First-principles data

HI* + F* → HF* + I* on Ir(111) (13.6 F/nm² precoverage), 1.03 nm² cell | RPBE//rev-vdW-DF2 (remark: an adsorbed state may be short-lived; the path may rise further; only an estimate, as no saddle converged) | activation energy E$_{a}$ (reference: reactants adsorbed separately): 0.01 eV
reaction Rh(acac)(CO)2* + O* → Rh(CO)2* + CH3C(O)2CHC(CH3)O* on Rh(100), acac: acetylacetonate | rev-vdW-DF2 (remark: this method missed its lab check; only an estimate, as no saddle converged) | activation energy E$_{a}$ (reference: reactants adsorbed separately): 2.63 eV
reaction MoOF$_{4}$* + Si* → MoOF$_{3}$* + SiF* on Mo(110) precovered with 10.7 Si per nm², 1.12 nm² cell | optB88-vdW//rev-vdW-DF2 (remark: the same calculation in rev-vdW-DF2 missed its lab check on clean surfaces' barriers; an adsorbed state may be short-lived; a lower path, on which other bonds change too, may exist; the barrier may be too low, as DFT didn't follow the whole path; DFT didn't follow the whole path) | activation energy E$_{a}$ (reference: reactants adsorbed separately): 0.54 eV
reaction Ru(PhEt)(chd)* + O* → Ru(chd)* + cyclo[C(CH2CH3)CH(O)CHCHCHCH]* on Ru(10-11), PhEt: ethylbenzene, chd: 1,3-cyclohexadiene | rev-vdW-DF2 (remark: this method missed its lab check; an adsorbed state has a lower form, perhaps behind a barrier; a lower path, on which other bonds change too, may exist; only an estimate, as no saddle converged) | activation energy E$_{a}$ (reference: reactants adsorbed separately): 1.58 eV
reaction Ru(acac)2(CO)2* + H* → Ru(acac)(CO)2* + Hacac* on Al-terminated RuAl(100), Hacac: acetylacetone (enol), acac: acetylacetonate | r2SCAN+rVV10//rev-vdW-DF2 (remark: the same calculation in rev-vdW-DF2 missed its lab check; the barrier may be too low, as DFT didn't follow the whole path; the barrier may be far too high, as the path may not begin at the reactant's lowest pose; only an estimate, as no saddle converged) | activation energy E$_{a}$ (reference: reactants adsorbed separately): 1.69 eV
surface step Si$_{3}$H$_{8}$* + Cl* → SiH$_{3}$SiH$_{2}$SiH$_{2}$* + HCl* on Si-terminated tetragonal MoSi$_{2}$(112) with 8.1 Cl per nm² already adsorbed, 1.24 nm² cell | rev-vdW-DF2 (remark: this method missed its lab check on clean surfaces' barriers; the surface itself rearranges; the layer has a lower arrangement that the search missed; the barrier may be too high, as the path starts above the reactants' lowest state; the layer rearranges into a higher form than its reference, and a lower one may exist; may include a further rebuilding of the surface) | activation energy E$_{a}$ (reference: reactants adsorbed separately): 2.01 eV
surface reaction ZrCl$_{4}$* + AlH$_{3}$* → AlH$_{3}$Cl* + ZrCl$_{3}$* on Al-terminated D0_23-ZrAl$_{3}$(110) | RPBE//rev-vdW-DF2 | activation energy E$_{a}$ (reference: reactants adsorbed separately): 1.29 eV
reaction TiCpCl3* + SiCl3* → TiCpCl2* + SiCl4* on Si/Ti-terminated C54-TiSi2(131) (axes a < b < c) | r2SCAN+rVV10//rev-vdW-DF2 (remark: the same calculation in rev-vdW-DF2 missed its lab check; only an estimate, as no saddle converged; the top lies below the separated reactants or products) | activation energy E$_{a}$ (reference: reactants adsorbed separately): 0.72 eV
reaction AlCl* + H* → Al* + HCl* on Al/Cu-terminated θ-CuAl2(101) | optB88-vdW//rev-vdW-DF2 (remark: the same calculation in rev-vdW-DF2 missed its lab check) | activation energy E$_{a}$ (reference: reactants adsorbed separately): 1.75 eV
the reaction CH2CHCH* + O* → CH2CHC* + OH* on Pt(111) | optB88-vdW//rev-vdW-DF2 (remark: the same calculation in rev-vdW-DF2 missed its lab check) | activation energy E$_{a}$ (reference: reactants adsorbed separately): 1.43 eV